Computed values

| compound | space group | system | functional | result |
|---|---|---|---|---|
| Mo | Im-3m | W-H pair (W on Mo's site and interstitial H), 108-site supercell, 3.62 Å apart, sharing 1 host neighbour, H beside 4 Mo | r²SCAN | change in total relaxation volume on association of the two defects 0.0 Å³; maximum displacement d_max of the host atoms 0.08 Å; q_Bader(W) -0.17 e; nearest W–Mo separation 2.72 Å; distance of the tungsten atom from its nominal lattice position 0.00 Å; q_Bader(H) -0.53 e |
| cubic copper (Cu) | Fm-3m, No. 225 | Rh_Cu + N_i defect complex, 108-site supercell, 4.07 Å apart, sharing 1 host neighbour, N beside 6 Cu | r²SCAN | change in total relaxation volume on association of the two defects 0.0 Å³; maximum displacement d_max of the host atoms 0.16 Å; q_Bader(Rh) -0.43 e; nearest Rh–Cu separation 2.52 Å; distance of the rhodium atom from its nominal lattice position 0.05 Å; q_Bader(N) -1.20 e |